ωB97M-V//ωB97X-D3(BJ) predicts that gaseous ScI2 (name: scandium diiodide) (remark: not checked against measurements; unsure, as CCSD(T) disagrees) has an IP_vert of 7.59 eV and an adiabatic ionisation energy of 7.21 eV.

transition-state theory on rev-vdW-DF2//r²SCAN+rVV10 gives the reaction Si-H* + MoO2Br2 → Si-Br* + MoHO2Br on H-terminated Si(100)-(2×1), one H per surface dimer atom (10 Pa gas pressure, 1.18 nm² cell) (remark: this method missed its lab check on sticking probabilities; with estimated vibrations) a log10 of the first-order rate constant for reaction of the adsorbed species, in s⁻¹, at 250 °C of 3.0.

r²SCAN+rVV10 gives polar orthorhombic (Pca21) ZrO2 with La on 6.25% of the cation sites, compensating vacancies on 1.56% of the O sites and uncompensated vacancies on 1.56% of the O sites (stress-free, one quasi-random Zr30La2O62 cell) (remark: not checked against measurements) an a lattice parameter of 5.294 Å, a unit-cell dimension along the b axis of 5.080 Å and a c lattice parameter of 5.123 Å.

HSE06 on r²SCAN geometries gives a Ga atom (bonded to 4 O; 3.46 Å from the defect) at interstitial H (charge -1; as H on metal; nearest metals In at 1.8 Å, In at 1.9 Å, Ga at 2.8 Å, In at 3.4 Å and Ga at 3.5 Å) in a-InGaZnO (In:Ga:Zn = 2:1:1) (remark: such values missed their lab check; a learned potential made the glass; usually not the lowest form at this charge) a C_Q(⁷¹Ga) of -21.9 MHz.

r²SCAN with HSE06 band edges predicts that interstitial O (O_{i}) in zincblende boron monophosphide (chemical potentials referenced to the elemental phases) (remark: a lower state may be missing; not checked against measurements) has a defect formation enthalpy with the Fermi energy at midgap of -0.02 eV and a lowest-formation-energy charge state at midgap of 0.00 e.

a collision-limit estimate on CCSD(T)//PBE0-D3(BJ) with Lindemann falloff predicts that the gas-phase reaction Al(N(CH3)2)2F → Al(N(CH3)2)2 + F (remark: not checked against measurements) has a log10 of the upper limit to the rate constant in s⁻¹ at 300 °C in 100 Pa of N2 of -43.4.

DFT (LDA) gives polar orthorhombic (Pca21) ZrO2 with Sm on 6.25% of the cation sites and compensating vacancies on 1.56% of the O sites (stress-free, one quasi-random Zr30Sm2O63 cell, uniform polarization reversal with the polar and spacer layers swapping roles) (remark: not checked against measurements) a ferroelectric switching barrier of 28.8 meV per formula unit, a ΔE(reversed − initial), same dopant site occupancy of 20.3 meV per formula unit and a P_sp (half the switching charge along c) of 49.0 μC cm⁻².

hybrid DFT (HSE06) predicts that Bi on Pb's site in Pb2ZrTiO6 (R3m) (on the 3a site with 9 O neighbours at a mean 2.77 Å) (remark: this charge state isn't settled) has a distance between Bi and its nearest neighbor O in the +3 charge state of 2.16 Å, a displacement of Bi from the lattice site in charge state +3 of 0.26 Å, a distance between Bi and its nearest neighbor O in the +1 charge state of 2.16 Å, a displacement of Bi from the lattice site in charge state +1 of 0.31 Å, a distance between Bi and its nearest neighbor O in the 0 charge state of 2.20 Å and a displacement of Bi from the lattice site in charge state 0 of 0.43 Å.

r²SCAN+rVV10 with HSE06 band edges predicts that Co on In's site in zinc-blende InSb (F-43m) (with the pure elements as reservoirs) (remark: an unsure finite-size correction; not checked against measurements) has a defect formation enthalpy with the Fermi energy at midgap of 1.70 eV and a lowest-formation-energy charge state at midgap of -1 e.

DFT (r2SCAN) gives a B–H defect pair (B_{Si}–H_{i}) in 4H-carborundum (4H polytype, charge 0, C3v symmetry, local vibrational mode: the 2nd highest of 3, in a phonon gap) (remark: its lab check passed, but had no case like this) a H→D isotope shift of the defect's harmonic vibrational frequency of -11.3 cm^-1, a ν(H)/ν(D) (harmonic, H → D at the defect) of 1.017, a ¹¹B→¹⁰B isotope shift of the harmonic frequency for the defect's B atom of 3.9 cm^-1 and a Δν_harm (¹²C→¹³C, one C at 1.09 Å from defect H) of -11.6 cm^-1.

DFT (r2SCAN) predicts that Nb on the Si site (Nb_{Si}) in low quartz (silicon(IV) oxide) (total magnetic moment 2 μB for q = -1 and 1 μB for q = -2) (remark: a lower electronic state was found; from an extrapolated curve; such values missed their lab check) has a relaxation energy in charge state -2, from the equilibrium geometry of charge state -1 of 2.92 eV.

r²SCAN + Boltzmann transport gives CaNi2P2 (I4/mmm) (remark: this method missed its lab check) an electron mean free path λ along a at 295 K, from the ρλ product and the phonon-limited resistivity of 7.69 nm, a λ_c at 295 K, electron mean free path from (ρλ)_c/ρ_ph,c of 10.8 nm, an a-axis electron mean free path at 295 K (current-weighted average) of 9.53 nm and a current-weighted electron mean free path along the c axis at 295 K of 11.9 nm.

r²SCAN+rVV10 gives Mg-substituted polar orthorhombic ZrO2 with Mg on 3.12% of cation sites and 1.56% of the O sites vacant to compensate it ((001) film, biaxial strain ε = +1%, one Zr31MgO63 quasirandom cell, lowest-lying unconstrained +P to −P path found, 32 f.u.) a cell volume per cation at the saddle point of 34.52 Å³ and a calculated bandgap energy (at the transition state) of 4.10 eV.

PBE0-D3(BJ)//ωB97X-D3(BJ) predicts that the gas-phase dissociative ionization e⁻ + GeMe(OH) → GeMe + OH⁺ + 2 e⁻ (remark: not checked against measurements) has a 0 K thermochemical limit for the reaction of 17.23 eV.

r²SCAN-D4//ωB97X-D3(BJ) predicts that the gas-phase dissociative ionization e⁻ + CClBrI → CClBr⁺ + I + 2 e⁻ (remark: not checked against measurements) has a 0 K thermochemical limit for the reaction of 10.56 eV.

DFT (r2SCAN) gives an O vacancy in amorphous In-Ga oxide (In:Ga = 3:1) (180-atom sample no. 3) (remark: a learned potential made the glass; not checked against measurements) a long-range diffusion barrier relative to the most stable site, q = +2 of 1.30 eV.

DFT-PBEsol predicts that Be/Ti co-substituted wurtzite GaN with cation-site fractions of 4.17% Be and 4.17% Ti (single-domain, fully relaxed Ga44Be2Ti2N48 supercell, one special quasi-random structure) (remark: not checked against measurements) has a stiffness tensor element c11 of 336 GPa, a stiffness tensor element c12 of 128 GPa, a stiffness tensor element c13 of 97 GPa, a stiffness tensor element c33 of 368 GPa and a stiffness tensor element c44 of 89 GPa.

B2GP-PLYP-D3(BJ)//ωB97X-D3(BJ) predicts that the gas-phase dissociation ZrCl3(NEt2) → ZrCl2(NEt2) + Cl (remark: not checked against measurements) has a D_0 of 5.10 eV.

HSE06 on r²SCAN geometries gives a Ga atom (bonded to 4 O; 3.87 Å from the defect) at an O vacancy (charge +2; the missing O was bonded to 2 Ga and 2 Zn; nearest metals Ga at 2.1 Å, Zn at 2.4 Å, Zn at 2.8 Å, Ga at 3.0 Å and Zn at 3.4 Å) in amorphous oxide of Ga and Zn in the atomic ratio 1:2 (remark: such values missed their lab check; a learned potential made the glass; includes a lasting rearrangement of the glass) a C_Q(⁷¹Ga) of -17.1 MHz.

rev-vdW-DF2 predicts that an ordered monolayer of the phosphonic acid C12H24F3O3P (R-PO(OH)2 → RPO3H* + ½ H2, R = 12,12,12-trifluorododecyl) on bare Cu(111) (3.64 molecules per nm², 1 per cell) (remark: not checked against measurements) has a SAM formation energy per molecule vs the unfunctionalized surface and gas-phase precursor (negative if exothermic) of -2.25 eV, an areal reaction energy ΔE/A (uncoated surface and gas as reference, ΔE < 0 favorable) of -8.2 eV/nm² and a work function of the unfunctionalized surface of 5.07 eV.

HSE06 on r²SCAN geometries gives an In atom (bonded to 6 O; 3.88 Å from the defect) at an O vacancy holding two H (charge +2; as one H on metal and a hydroxyl; the missing O was bonded to 1 Ga and 3 Zn; nearest metals Zn at 1.8 Å, Zn at 1.9 Å, Zn at 2.7 Å, Ga at 3.1 Å and In at 3.4 Å) in amorphous InGaZnO4 (remark: such values missed their lab check, which had only other elements; a learned potential made the glass; the sign means little, as η is near 1) a quadrupole coupling constant C_Q of ¹¹⁵In of 168 MHz.

r²SCAN + Boltzmann transport with a constant relaxation time gives CaCdGe (P-62m) (r²SCAN geometry) (remark: this method missed its lab check on Hall coefficients for a constant mean free path; its Fermi surface is small, so slight doping could change this greatly; a component's sign depends on the scattering that is assumed) an ordinary R_H (B ∥ a, B → 0, 295 K) of -36.2 ×10⁻¹⁰ m³/C, an ordinary Hall resistivity per unit field ρ_H/B at 295 K for weak B along c (negative for electron-like conduction) of -104 ×10⁻¹⁰ m³/C and a direction-averaged ordinary low-field Hall coefficient R_H at 295 K (negative for electrons) of -58.7 ×10⁻¹⁰ m³/C.

DD-PBE0 on HSE06 geometries gives Al on Sn's site in rutile SnO2 (P42/mnm) (charge 0, spin 1/2, about C2v symmetry, nucleus: Sn with 6 O at 2.06 to 2.09 Å, 4.86 Å from the atom with the most spin, mean of 4 alike) (remark: the isotropic part lacks core polarization) an isotropic component of the tin-119 hyperfine tensor of 11.0 MHz and an anisotropic ¹¹⁹Sn hyperfine coupling constant b (A∥ = a + 2b) of -0.60 MHz.

HISS gives an Al vacancy (V_{Al}) in wurtzite aluminium nitride (P63mc) (net magnetization 1 μB (q = -2), 0 μB (q = -3), metastable geometry for q = -2) (remark: from an extrapolated curve; such barriers missed their lab check, and real ones can be far lower) a classical hole capture barrier at charge -3 from the configuration coordinate diagram of 1.96 eV.